Simulation summary

With r²SCAN+rVV10 on rescaled r²SCAN geometries, we obtain for one C atom captured by the V monovacancy in vanadium disilicide (P6$_{2}$22) (4 Si and 1 V around the carbon atom) (remark: not checked against measurements) a binding energy E$_{b}$ between the vacancy and the C interstitial (zero-point vibrations omitted, positive if binding is favourable) of 0.90 eV and a zero-point-corrected vacancy binding energy E$_{bind}$ of interstitial C (ZPE from r2SCAN, positive when binding is favorable) of 0.89 eV.
Calculations on one C atom captured by the N monovacancy in niobium subnitride (P$\bar{3}$1m) (lowest in energy of the symmetry-distinct N sites, C–Nb coordination number 6) with r²SCAN+rVV10 on rescaled r²SCAN geometries (remark: not checked against measurements; the lowest interstitial has a host atom off its site, which may take a high barrier to reach; in the undisturbed crystal it would dissolve less, bind to vacancies more strongly and perhaps move faster) yield a binding energy E$_{b}$ between the vacancy and the C interstitial (zero-point vibrations omitted, positive if binding is favourable) of 2.01 eV and a zero-point-corrected vacancy binding energy E$_{bind}$ of interstitial C (ZPE from r2SCAN, positive when binding is favorable) of 2.01 eV.